Simulation summary

When a CsCl-type ScAg(110) slab (12.2 Å thick) is calculated with GGA-PBE, the average nearest-neighbor distance is 2.913 Å, the separation of the film's two opposite outermost atomic planes is 9.656 Å and the smallest interatomic separation is 2.863 Å.
We ran GGA-PBEsol on an InCu3O2(0001) slab in R-3m (9.7 Å thick) and found that its average nearest-neighbor distance is 1.926 Å, its separation of the film's two opposite outermost atomic planes is 8.061 Å and its smallest interatomic separation is 1.829 Å.
We ran GGA-PBE on a (10-10) film of Sc2AlN3 (parent-cubic {211} orientation, thickness of about 8 Å, with replacement of the outermost scandium by gallium) and found that its average nearest-neighbor distance is 1.965 Å, its separation of the outermost nuclei along the surface normal is 6.725 Å and its nearest-neighbor distance between a substituted site and the rest of the film is 1.903 Å.
When a CdAs(001) slab in Pbca (4.1 Å thick) is calculated with GGA-PBE, the average nearest-neighbor distance is 2.562 Å, the separation of the film's two opposite outermost atomic planes is 1.980 Å and the smallest interatomic separation is 2.540 Å.
When an IrPtGe2(010) slab in Pmc21 (12.6 Å thick) is calculated with GGA-PBE, the average nearest-neighbor distance is 2.467 Å, the separation of the film's two opposite outermost atomic planes is 11.09 Å and the smallest interatomic separation is 2.432 Å.
When an ordered LiTa0.5Nb0.5O3(11-20) slab in R-3 (7.8 Å thick) is calculated with GGA-PBE (remark: doubtful: the cell's symmetry or starting geometry may have kept it from a lower structure), the average nearest-neighbor distance is 1.909 Å, the separation of the film's two opposite outermost atomic planes is 7.153 Å and the smallest interatomic separation is 1.778 Å.
We ran GGA-PBE on the (100) facet of TiSiO4 (titanium orthosilicate) in Cmmm (9.4 Å thick) and found that its average nearest-neighbor distance is 1.790 Å, its separation of the film's two opposite outermost atomic planes is 8.772 Å and its smallest interatomic separation is 1.699 Å.
We ran PBE+D3(BJ) on a sheet of ordered BiBr1.5I1.5 in Cm (layer count 1) and found that its average nearest-neighbor distance is 2.960 Å, its separation of the outermost nuclei along the surface normal is 3.757 Å, its lattice parameter a is 7.325 Å and its unit-cell parameter b is 12.77 Å.